First-principles data

At the DFT (r2SCAN) level, a neutral vacancy on the Se sublattice in Sc₅Se₄ (I4/m, #87) (supercell size: 27 atoms) shows an average nearest-neighbor outward relaxation at the defect site of -0.050 Å and a greatest distance moved by any host atom of 0.109 Å.